When Na4PdU3N8 (C2/m, monoclinic) is calculated with r²SCAN, the atomic volume is 14.3 Å^3/atom.
We ran r²SCAN on intermetallic ZrFe$_{3}$Co$_{3}$Ga$_{6}$ (P$\bar{1}$) and found that its atomic volume is 13.6 Å^3/atom.
When C$_{17}$H$_{13}$F$_{5}$N$_{2}$O$_{2}$ (P$\bar{1}$) is calculated with r2SCAN+rVV10, the atomic volume is 9.3 Å^3/atom.
When intermetallic Sm$_{8}$CoGa$_{3}$ (P6$_{3}$mc) is calculated with r²SCAN, the atomic volume is 26.5 Å^3/atom.